Task: estimate the BEEF-vdW result for cubic Nb1 O6 Sc1 Sr2 (Fm-3m, No. 225).
Answer: electron effective mass m* 0.65 mₑ

Q: What does rVV10 give for rhombohedral Cl2 S1 Sr2 (R-3m, No. 166) (on the lattice of Sr2SBr2) (remark: without LO-TO splitting)?
A: The highest phonon wavenumber at q = 0 (without LO–TO splitting) is 229 cm⁻¹.

Q: What does rigid-ion Morse (force field) give for monoclinic ordered Mg0.75Zn0.25O (C2/m, No. 12) (-0.75% biaxial strain in the (100) plane)?
A: The mean atomic volume is 9.3 Å³/atom.

Q: What does PBEsol give for monoclinic Ag3 Si1 (C2/m, No. 12)?
A: The E_f is 0.13 eV/atom.

Task: estimate the LDA result for Zr2ZnIn (Pmmm).
Answer: calculated band gap 0.00 eV

Q: What does r²SCAN+rVV10 give for trigonal ordered ZrS1.5Te0.5 (P3m1, No. 156)?
A: The lowest Γ-point phonon frequency excluding acoustic modes (imaginary reported as negative) is 20.95 cm⁻¹.

Q: What does SG4 give for tetragonal Au2 Ga1 Ti3 (P4/mmm, No. 123)?
A: The E_f is -0.46 eV/atom.

Q: What does r²SCANh give for trigonal Cs1 F6 La1 Pb1 (P3, No. 143)?
A: The calculated band gap is 6.59 eV.

Q: What does HSE06 give for rhombohedral Cr1 F6 Rb1 (R-3, No. 148) (-2.4% biaxial strain in the (0001) plane) (remark: without LO-TO splitting)?
A: The highest phonon wavenumber at q = 0 (without LO–TO splitting) is 685 cm⁻¹.

Task: estimate the HSE06 result for rhombohedral Ag3 Br6 Lu1 (R3, No. 146) (on the lattice of Na3LuBr6).
Answer: calculated band gap 3.44 eV

Q: What does GFN1-xTB (tight binding) give for orthorhombic C6 Ge1 Si5 (Pmm2, No. 25)?
A: The mean atomic volume is 11.4 Å³/atom.

Q: What does PET-OMat-S (machine-learned potential) give for monoclinic Nb1 P2 (C2/m, No. 12) (+1% biaxial strain in the (001) plane)?
A: The lowest Γ-point phonon frequency excluding acoustic modes (imaginary reported as negative) is 154.0 cm⁻¹.

Task: estimate the r2SCAN result for rhombohedral Al1 As7 B3 In3 (R3m, No. 160).
Answer: E_f 0.04 eV/atom

Task: estimate the DSH result for rhombohedral Cl6 Sn1 Zn1 (R-3, No. 148).
Answer: calculated lowest direct band-gap energy E_dir 4.232 eV

Task: estimate the PET-MAD-S 1.6 (machine-learned potential) result for monoclinic C1 Ge1 Si6 Sn4 (C2, No. 5) (+2.4% biaxial strain in the (001) plane).
Answer: lowest Γ-point phonon frequency excluding acoustic modes (imaginary reported as negative) 79.84 cm⁻¹

Q: What does PBEsol give for ilmenite NaNbO3 (-1% biaxial strain in the (0001) plane)?
A: The E_strain is 2.307 meV atom⁻¹ and the mean in-plane stress σ_∥ (positive = tensile) is -2.911 GPa.